First-principles data

Crystal, Symmetry, Method, Remark, Mixing energy relative to Ba3CaRu2O9 and Ba3CaFe2O9 in the P-3m1 structure [meV per atom]
Ba3CaFeO9Ru, P3m1, vdW-DF-cx+U, doubtful: it includes the strain energy of another functional's geometry, 8.582